Computed values

Q: What does CCSD(T)//ωB97X-D3(BJ) give for the gas-phase dissociative ionization e⁻ + InCl(NMe3) → InCl + NMe3⁺ + 2 e⁻ (remark: not checked against measurements)?
A: The thermochemical reaction threshold ΔE(0 K) is 8.44 eV.

Q: What does transition-state theory on optB88-vdW//r²SCAN+rVV10 give for HfCl4 adsorbed on a full inhibitor layer of benzenethiol (bound by PhSH → C6H5S* + ½ H2; 5.4 per nm²), less one molecule per cell, on clean (111) surface of copper (1.48 nm² supercell) (remark: not checked against measurements; with estimated vibrations)?
A: The log10 of the molecular desorption rate constant in s⁻¹ at 150 °C is 12.4.

Q: What does LAK on r²SCAN geometries give for an O atom (bonded to 1 In and 3 Zn; 2.01 Å from the defect) at an O vacancy holding two H (charge +2; as one H on metal and a hydroxyl; the missing O was bonded to 1 In and 3 Zn; nearest metals Zn at 1.9 Å, Zn at 2.2 Å, In at 2.3 Å, Zn at 2.8 Å and Zn at 3.1 Å) in a-InZnO (In:Zn = 1:5) (remark: such values missed their lab check; a learned potential made the glass)?
A: The ¹⁷O quadrupole coupling constant (C_Q) is -2.31 MHz.

Q: What does RPBE give for titanium nitride (Fm3̄m) (stretched along [111] with all other stress components relaxed to a constant 8 GPa hydrostatic pressure, stress and strain in excess of their hydrostatic values) (remark: past the first instability in r2SCAN)?
A: The true tensile stress at 35% strain is 102.9 GPa, the true tensile stress at 37.5% strain is 105.5 GPa, the true tensile stress at 40% strain is 107.0 GPa, the true tensile stress at 42.5% strain is 107.5 GPa, the true tensile stress at 45% strain is 106.4 GPa and the true tensile stress at 47.5% strain is 104.1 GPa.

Task: estimate the PBE0-D3(BJ) result for the gas-phase reaction ZrCl4 + NH3 → ZrCl3(NH2) + HCl (remark: not checked against measurements).
Answer: enthalpy change of the reaction at 298 K 78.9 kJ/mol and entropy of reaction, ΔS_rxn (T = 298 K, P = 1 bar) 31 J/(mol K)

Q: What does DFT-r2SCAN give for a Zr-on-C substitution in 3C-silicon carbide (neutral, Zr relaxed off-center, resembling a vacancy-interstitial pair)?
A: The on-site IFC of Zr (softest axis) is 15.0 eV/Å², the intermediate principal on-site spring constant k_mid of zirconium is 33.2 eV/Å² and the Zr self-force constant along the stiffest principal axis is 33.2 eV/Å².

Task: estimate the harmonic transition-state theory on RPBE//rev-vdW-DF2 result for the Al(CH₃)₂ + RuCl₄ → Al(CH₃)₂Cl + RuCl₃ reaction with all species adsorbed on Al-terminated RuAl(100).
Answer: log10 of the forward rate coefficient in s⁻¹ per surface site at 200 °C, for unit coverages of the reactants 8.8, log10 of the forward rate coefficient in s⁻¹ per surface site at 300 °C, for unit coverages of the reactants 9.5 and log10 of the forward rate coefficient in s⁻¹ per surface site at 400 °C, for unit coverages of the reactants 9.9

Q: What does optB88-vdW//rev-vdW-DF2 give for the elementary step CH₃CH(C)CH₃* → CH₃C(C)CH₃* + H* at the Al/Co-terminated (110) surface of CoAl (remark: not checked against measurements)?
A: The energy of reaction with all species adsorbed separately is -0.15 eV.

Task: estimate the rev-vdW-DF2//r²SCAN+rVV10 result for the reaction SiH3Cl(g) → SiH3* + Cl* (dissociative adsorption) at the two atoms of one dimer (bare Ge and bare Ge) on Si(001)-(2×1):H surface, apart from the reacting sites (2.36 nm² surface cell) (remark: not checked against measurements).
Answer: energy of adsorption before reaction, with negative values for bound states -0.40 eV and reaction energy relative to the separated reactants -1.47 eV

Task: estimate the ωB97M-V/SMD//B3LYP-D4 with no outer waters result for the reaction [Cu(C₆H₄O₂)(H₂O)₂] + C₆H₄O₂²⁻ ⇌ [Cu(C₆H₄O₂)₂]²⁻ + 2 H₂O in aqueous solution (ligand, in any protonation state: catecholate) (remark: this method missed its lab check; the method's mean absolute error on like measurements is 8.1 log units; a ligand is largely a radical, so the oxidation state is only formal).
Answer: base-10 logarithm of the binding constant K at 25 °C 28.2 and standard Gibbs free energy of reaction at 25 °C -160.7 kJ/mol

Q: What does rev-vdW-DF2//r²SCAN+rVV10 give for the ligand transfer O* + NbF5 → O-NbF4* + F*, which hands F to a top Ga atom (originally bonded to 3 O) on bare β-Ga2O3(010) (1.37 nm² cell) (remark: not checked against measurements; the surface is metastable, as it has a lower form)?
A: The reaction energy from the separated reactants to the product is -3.72 eV.

Q: What does r²SCAN+rVV10 give for HI adsorbate on a clean TiO₂(101) substrate (anatase phase) (not dissociated, surface concentration 0.86E14 cm-2) (remark: at best metastable, as a reacted form is lower in r2SCAN+rVV10)?
A: The q_ads (Bader, net) is 0.04 e and the E_vac(after adsorption) − E_vac(before adsorption) is -0.03 eV.

Q: What does DFT-r2SCAN give for tantalum trialuminide (I4/mmm) (D022 structure, in shear on (010) along [100], other stresses relaxed)?
A: The min. Ta-Al distance at max. stress (neighbors defined at zero strain) is 2.52 Å, the largest separation of initially neighbouring tantalum and aluminum atoms at the highest stress reached is 3.16 Å, the d_min(Al–Al) at peak stress (neighbor pairs of the unstrained lattice) is 2.52 Å and the d_max(Al–Al) at peak stress over the neighbour pairs of the undeformed lattice is 3.16 Å.

Task: estimate the transition-state theory on optB88-vdW//r²SCAN+rVV10 result for the reaction [C5H7O2]* + Ru(chd)(CO)3 → [C5H7O2]Ru(chd)(CO)2* + CO (Ru(chd)(CO)3 = tricarbonyl(1,3-cyclohexadiene)ruthenium) at a full inhibitor layer of acetylacetone (enol) (bound by Hacac + NH2* → C5H7O2* + NH3; 3.4 per nm²) on NH₂/NH-terminated amorphous Si₃N₄ (4.3 NH₂/nm², 4.3 NH/nm²) (1.16 nm² surface unit cell, gas-phase pressure of 10 Pa) (remark: not checked against measurements; its edge-sharing tetrahedra may be unusually reactive; one patch of a glass that a learned potential made; the slab has a lower form; with estimated vibrations).
Answer: activation energy from the local Arrhenius slope for gaseous product desorption at 250 °C 0.20 eV and log10 of the desorption rate constant of the gaseous product in s⁻¹ at 250 °C 12.0

Task: estimate the DFT-r2SCAN result for the W-doped (112̄2)[11̄00] symmetric tilt GB in hcp Ru (solute coverage of one atom per 0.95 nm²) (remark: only its sign was checked against measurements; the host has moments that may be an artifact).
Answer: Rice-Wang change in work of separation per solute atom, solute at its most stable site on either fracture surface (negative if embrittling) -0.14 eV and change in ideal work of separation per area, solute in its most stable free-surface site on either side -0.02 J m-2

Task: estimate the HSE06 on r²SCAN geometries result for an In atom (bonded to 4 O and 2 H; to 5 O without the defect; 2.05 Å from the defect) at an O vacancy holding two H (charge 0; as two H on metals; the missing O was bonded to 2 In and 1 Ga; nearest metals Ga at 1.8 Å, In at 2.1 Å, In at 2.4 Å, Ga at 3.4 Å and Zn at 3.5 Å) in amorphous 3:1:2 indium-gallium-zinc oxide (remark: such values missed their lab check, which had only other elements; a learned potential made the glass).
Answer: ¹¹⁵In quadrupolar coupling constant C_Q 108 MHz